Calculated properties

formula; symmetry; system; theory; remark; result
free-standing (001) slab of polar orthorhombic (Pca21) ZrO₂ with 2 cation layers; -; top and bottom surfaces each with 2 adsorbed H₂O per 27 Å² cell, polar direction c; r²SCAN+rVV10; "not checked against measurements; it may have no barrier to the lower form; only metastable"; "polar displacement at the film center normalized to the bulk value (along the bulk polar direction) 28 %; mid-film cation–anion polar displacement (in-plane magnitude) 0.057 Å; relative cation–anion displacement at the centre of the film (positive for cations shifted towards the positive surface) 0.082 Å"
the aqueous cleavage of the Si-O bond of SiF3-OSi(CH3)3 (a cluster model of a silylated oxide or low-k film) by water; -; 3 further explicit waters, in pure water, associative path; ωB97M-V/SMD//B3LYP-D4; this method missed its lab check; "ΔE‡_elec(gas) contribution to ΔG‡ (25 °C) 6.7 kJ/mol; contribution of implicit solvation to the free energy of activation at 25 °C -20.9 kJ/mol; ZPE contribution to ΔG‡ at 25 °C 7.3 kJ/mol; thermal enthalpy term in the activation free energy at 25 °C -1.3 kJ/mol; entropy correction (-TΔS) to the Gibbs activation energy at 25 °C 49.3 kJ/mol"
amorphous In-Zn-O with In:Zn = 1:3; -; "O atom (bonded to 1 In and 3 Zn; 3.65 Å from the defect) at an O vacancy (charge +2; the missing O was bonded to 1 In and 3 Zn; nearest metals Zn at 2.1 Å, Zn at 2.1 Å, In at 2.5 Å, Zn at 2.8 Å and In at 3.3 Å)"; r2SCAN; "such values missed their lab check; a learned potential made the glass"; "¹⁷O C_Q -2.60 MHz; η_Q 0.44"
SiH₂Cl₂* → SiH₂Cl* + Cl* on Co/Si-terminated CoSi(100) with 2.6 acac per nm²; -; 1.56 nm² cell, acac: acetylacetonate; harmonic transition-state theory on optB88-vdW//rev-vdW-DF2; "the same calculation in rev-vdW-DF2 missed its lab check on clean surfaces' barriers; it may split as it lands; the barrier may be too low, as DFT didn't follow the whole path"; "log10(k_f/s⁻¹) at 200 °C 0.2; log10(k_f/s⁻¹) at 300 °C 2.2; log10(k_f/s⁻¹) at 400 °C 3.6"
a-InGaZnO₄ (6.9 OH/nm²); -; N atom (bonded to 2 C and Si, and to Ga of the surface) of intact adsorbed SiH2(NEt2)2, coverage 0.43 × 10¹⁴ cm⁻²; HSE06 ΔSCF on r²SCAN+rVV10 geometries; "not checked against measurements; one small patch, and a learned potential made the glass; the surface is metastable, as it has a lower form; at best metastable, as a reacted form is lower; a bond of the surface opens"; N 1s binding energy shift with respect to N bonded to 2 C and Si in vapour-phase SiH2(NEt2)2 0.07 eV
a shorted capacitor of tetragonal (P4mm) PbZr0.5Ti0.5O3 (001) between Pt(001) electrodes; -; 16 cation planes thick, ending in (Zr,Ti)O2 below and PbO above, ordered alloy, fcc Pt strained to fit the film, abrupt single-domain model, polarized away from the top interface; RPBE on r²SCAN+rVV10 geometries; the same calculation in HSE06 missed its lab check; "n-type SBH (polarization away from the interface) 1.79 eV; electron injection barrier at the electrode to which the polarization points 0.75 eV; hole SBH at the interface on the tail side of the polarization vector 0.71 eV; hole barrier height for polarization directed toward the interface 1.75 eV"
gaseous tBuOH; -; name: tert-butanol; binary-encounter-Bethe (BEB) theory on G0W0 levels//ωB97X-D3(BJ); not checked against measurements; "total electron-impact ionization cross section at 12 eV 0.139 Å²; total electron-impact ionization cross section at 15 eV 1.16 Å²; total electron-impact ionization cross section at 20 eV 4.10 Å²; total electron-impact ionization cross section at 30 eV 8.62 Å²; total electron-impact ionization cross section at 50 eV 12.5 Å²; total electron-impact ionization cross section at 70 eV 13.4 Å²"
α-cristobalite SiO₂(101) surface with 4.9 single silanol groups per nm²; -; "surface O atom (bonded to Si, and to N of the adsorbate; 0.1 Å above the adsorbate-free surface's top heavy atom) beside reacted atomic N (turned into NH (with H from the slab, on O)), coverage 0.61 × 10¹⁴ cm⁻²"; HSE06 ΔSCF on r²SCAN+rVV10 geometries; "its lab check passed, but had no case like this; other products may be lower"; "O 1s binding energy (referenced to the vacuum level of the adsorbate-free surface, calibrated to one measured line) 539.66 eV; ΔBE(O 1s) vs. the substrate peak 1.70 eV"
rutile GeO2 (P42/mnm) with Mo on 4.17% of the Ge sites (1.5×10²¹ cm⁻³); -; periodic array of neutral dopants, at the undoped r2SCAN lattice, no spin-orbit coupling; r2SCAN; not checked against measurements; "computed average energy of the next-to-lowest majority-spin dopant-induced band in the gap, from the valence band edge 2.01 eV; computed lower band edge of the next-to-lowest majority-spin impurity band in the gap, above E_V 1.98 eV; computed upper edge of the second-lowest majority-channel impurity band within the gap, above the valence-band edge 2.04 eV; occupancy of the second-lowest majority-spin band of impurity states in the forbidden gap 100 %; Mo-projected weight of the second-lowest majority-spin impurity band within the bandgap 69 %; contribution of the neighbors of Mo to the second-lowest majority-spin impurity band in the gap 21 %"
MoBr₄(ads) on Si-precovered Mo(110) with an Si areal density of 10.7 × 10^14 cm⁻²; -; 1.12 nm² surface supercell; r²SCAN+rVV10//rev-vdW-DF2; "the same calculation in rev-vdW-DF2 missed its lab check on clean surfaces; an adsorbed state may be short-lived; it may split as it lands; the clean surface was searched harder than the layer"; ΔE_ads relative to the clean surface (positive = weaker adsorption) 4.05 eV
amorphous In-Zn oxide (In:Zn = 1:2); -; "In atom (bonded to 6 O; 2.87 Å from the defect) at interstitial H (charge -1; as H on metal; nearest metals In at 1.8 Å, Zn at 1.9 Å, Zn at 2.1 Å, In at 2.9 Å and In at 2.9 Å)"; r2SCAN; "not checked against measurements; a learned potential made the glass; usually not the lowest form at this charge; without the cell's charged background, about 0.2 eV higher per unit of positive charge; with the core hole its sign may differ"; "In 1s XPS binding energy shift (initial-state approximation) referenced to the mean of all In sites in the defect-free film 0.12 eV; initial-state In 1s core-level shift (CLS) from the same atom's binding energy in the pristine structure 0.10 eV"
β-Ga2O3; C2/m; Al on Ga's site next to Fe on Ga's site, charge +1, spin 2, on the Ga site with 6 O at a mean 2.00 Å and the Ga site with 6 O at a mean 2.00 Å, about C1 symmetry, nucleus: O with 1 Fe at 1.86 Å and 2 Ga at 1.88 to 1.89 Å, 1.86 Å from the atom with the most spin; r²SCAN on HSE06 geometries; the ground state is unsure; "nuclear quadrupole coupling constant of ¹⁷O 6.29 MHz; spin-up minus spin-down electron count in the atom's Voronoi cell 0.072 electrons"
a single Hf adatom at a close-packed step of Pt(100); -; -; transition-state theory on PBEsol with r²SCAN+rVV10's prefactor; "the same calculation in r2SCAN+rVV10 missed its lab check on barriers; the adatom is metastable, as it's lower once it enters or rearranges the surface"; "single-path rate of terrace migration by hopping at 25 °C 3.5e-15 s⁻¹; single-path rate of terrace migration by hopping at 100 °C 8.7e-10 s⁻¹; single-path rate of terrace migration by hopping at 250 °C 0.0012 s⁻¹; single-path rate of terrace migration by hopping at 400 °C 3.1 s⁻¹"
monoclinic HfO2; P21/c; In on Hf's site next to interstitial H, net spin 1 μB at charge -1 and 0 μB at charge -2, in a metastable form at charge -2; r2SCAN; "one charge is never the lowest (negative U); the pair isn't bound at some charges; one charge would lose its carrier to a band; such values missed their lab check"; "Franck–Condon shift d_FC in charge state -1, from the geometry of charge state -2 0.58 eV; Huang–Rhys factor in charge state -1, starting from the geometry of charge state -2 15; ħΩ (charge -1, -1/-2 configuration coordinate) 25 meV; ħΩ (charge -2, -1/-2 configuration coordinate) 21 meV"
chlorine-doped 2H-WSe₂ (P63/mmc) at a doping level of 6.7×10²⁰ atoms/cm³ (2.08% Se-site substitution); -; bulk layered structure, periodically repeated neutral impurities, r2SCAN+rVV10 lattice of the pure host, spin-orbit coupling not included; HSE06 on r²SCAN+rVV10 geometries; not checked against measurements; "number of conduction-band electrons per donor 1; computed forbidden energy gap of the dopant-free host 1.497 eV"
OH⁻ + N(CH₃)₄⁺ cleavage of the Si-O bond, borosilicate glass cluster model Si(OH)₃-OB(OH)₂, in water; -; 1 M pre-complexed etchant, +3 explicit H2O, associative route; LC-ωPBE-D3(BJ)/SMD//B3LYP-D4; this method missed its lab check; "effective activation Gibbs energy at 25 °C (maximum rise above the lowest preceding minimum, reactants included) 57.2 kJ/mol; decadic logarithm of the Eyring–Polanyi rate per bond in s⁻¹ at 25 °C with the pre-formed etchant complex at 1 mol dm⁻³ 2.8"